Simulation summary

Compound	Space group	System	Method	Theoretical smallest direct gap [eV]
Al3P2As	P3m1	+0.75% axial strain in the [1-100] direction	DFT-PBEsol	2.276
Lu3LaN2Se2F2	Cm	biaxially strained by +1% in the (010) plane	DFT-HSE06	2.646